Calculated properties

ScTa intermetallic (space group P-3m1, No. 164) was studied in DFT-PBEsol, where its cell volume per atom equals 19.9 Å³/atom.

Within DFT (LDA), InSb-I is found to have a bulk elastic modulus of 46 GPa. In experiments on it, the bulk modulus is 47 GPa (zincblende).

Within DFT-PBEsol, gallium aluminum arsenide (GaAl2As3) (space group P3m1, No. 156) is found to have a G_VRH of 40.62 GPa and a VRH-averaged elastic modulus E of 102.4 GPa.

Within MACE-MPA-0 (machine-learned potential), Ru2PtNi (space group P4mm) (+1.2% biaxial strain in the (001) plane) is found to have a cell volume per atom of 13.8 Å³/atom.

Within PET-OMat-S (machine-learned potential), copper zinc arsenide (CuZn4As3) (space group P-6m2, No. 187) (remark: without LO-TO splitting) is found to have a maximum zone-center phonon frequency (no LO-TO splitting) of 195 cm^-1.

Within PBE+D3(BJ), mercury lead sulfide (HgPbS2) (space group P4/mmm, No. 123) is found to have an average DOS within approximately ±0.2 eV of the Fermi level of 0.216 states/eV per atom and a ⟨v_F⟩ of 7.203 10⁵ m/s.

Within DFT-PBEsol, Hf2ZrMoN4 (space group P3m1) (+2% biaxial strain in the (0001) plane) is found to have an average DOS within approximately ±0.2 eV of the Fermi level of 0.367 states/eV per atom, an energy relative to the unstrained structure of 10.44 meV atom⁻¹ and a mean in-plane stress (negative in compression) of 7.355 GPa.

GeSi2 (space group P3m1, No. 156) (+2% uniaxial deformation along [0001], cell otherwise fixed) was studied in DFT (LDA), where its electron effective mass equals 0.27 m₀.